DFT results

Crystal	Method	Remark	Result
amorphous Al80Zr20 oxynitride with 15% N	r2SCAN with HSE06's shift	a learned potential made the glass	computed Tauc-plot optical bandgap 4.44 eV; optical constant n at 633 nm 1.882
amorphous niobium lanthanum oxide (Nb0.82La0.18O2.32)	r2SCAN+rVV10	a learned potential made the glass	cation coordination number (mean) 6.01; avg. bond length 2.088 angstrom; E_form -3.02 eV atom⁻¹
amorphous Zn67Ge25Ga8 oxide	r2SCAN+rVV10	a learned potential made the glass	ρ 5.074 g/cc; tensile modulus 76.6 GPa; cation coordination number (mean) 4.19; avg. bond length 1.925 angstrom; E_form -1.66 eV atom⁻¹
amorphous Ge38Te32Se30	r2SCAN+rVV10	a learned potential made the glass	ρ 4.935 g/cc; tensile modulus 22.3 GPa; average coordination number 2.78; avg. bond length 2.539 angstrom; E_form -0.0591 eV atom⁻¹
amorphous indium aluminum zinc gallium oxide (Al/(In+Al+Zn+Ga) = 0.19, Zn/(In+Al+Zn+Ga) = 0.19, Ga/(In+Al+Zn+Ga) = 0.06)	r2SCAN	a learned potential made the glass	zero-frequency dielectric constant 13.4
amorphous zirconium lanthanum titanium oxide (La/(Zr+La+Ti) = 0.21, Ti/(Zr+La+Ti) = 0.06)	r2SCAN+rVV10	a learned potential made the glass	ρ 5.532 g/cc; tensile modulus 123 GPa; cation coordination number (mean) 6.51; avg. bond length 2.209 angstrom; E_form -3.68 eV atom⁻¹
amorphous tantalum aluminum oxide (Ta0.95Al0.05O2.45)	r2SCAN with HSE06's shift	a learned potential made the glass	computed Tauc-plot optical bandgap 4.69 eV; optical constant n at 633 nm 2.097
amorphous niobium hafnium oxide (Hf/(Nb+Hf) = 0.45)	r2SCAN with HSE06's shift	a learned potential made the glass	computed Tauc-plot optical bandgap 4.32 eV; optical constant n at 633 nm 2.130
amorphous hafnium silicon tantalum oxide (Hf0.85Si0.1Ta0.05O2.025)	r2SCAN+rVV10	a learned potential made the glass	ρ 8.908 g/cc; tensile modulus 152 GPa; cation coordination number (mean) 6.22; avg. bond length 2.071 angstrom; E_form -3.61 eV atom⁻¹
amorphous LaAlHfON (23.4 at.% La, 13.2 at.% Al, 5.9 at.% Hf, 39.1 at.% O and 18.4 at.% N)	r2SCAN	a learned potential made the glass	zero-frequency dielectric constant 22.1
amorphous zinc indium hafnium tin oxide (In/(Zn+In+Hf+Sn) = 0.33, Hf/(Zn+In+Hf+Sn) = 0.08, Sn/(Zn+In+Hf+Sn) = 0.08)	r2SCAN with HSE06's shift	a learned potential made the glass	optical constant n at 633 nm 2.094
amorphous SiAlON (32.3 at.% Si, 8.6 at.% Al, 22.5 at.% O and 36.7 at.% N)	r2SCAN	a learned potential made the glass	zero-frequency dielectric constant 7.60
amorphous silicon lanthanum boron oxide (La/(Si+La+B) = 0.4, B/(Si+La+B) = 0.05)	r2SCAN	a learned potential made the glass	zero-frequency dielectric constant 11.3
amorphous In45Sn27W16Ga12 oxide	r2SCAN+rVV10	a learned potential made the glass	ρ 6.659 g/cc; tensile modulus 96.0 GPa; cation coordination number (mean) 5.54; avg. bond length 2.060 angstrom; E_form -1.90 eV atom⁻¹
amorphous Se-As-Ge (12 at.% As and 11 at.% Ge, balance Se)	r2SCAN	a learned potential made the glass	zero-frequency dielectric constant 9.45
amorphous Fe-Co-Nb-B (18 at.% Co, 8 at.% Nb and 7 at.% B, balance Fe)	r2SCAN	a learned potential made the glass	ρ 7.883 g/cc; average coordination number 12.5; avg. bond length 2.576 angstrom; E_form 0.0787 eV atom⁻¹